| Crystal | System | Method | Remark | Isotropic component of the aluminum-27 hyperfine interaction [MHz] | ²⁷Al anisotropic hyperfine constant b (A∥ = a + 2b) [MHz] |
|---|---|---|---|---|---|
| AlN | Hf substitutional on Al (Hf_Al), charge -1, spin 1, about Cs symmetry, nucleus: Al with 4 N at 1.81 to 1.90 Å, 3.24 Å from the atom with the most spin, mean of 2 alike | r2SCAN on HSE06 geometries | the ground state is unsure; the isotropic part lacks core polarization | 39.5 | 1.61 |
| corundum (Al₂O₃) | Co substitutional on Al (Co_Al), charge -1, spin 3/2, about C3 symmetry, nucleus: Al with 6 O at 1.81 to 1.98 Å, 3.57 Å from the atom with the most spin, mean of 3 alike | DD-PBE0 on HSE06 geometries | the isotropic part lacks core polarization | 0.46 | 0.43 |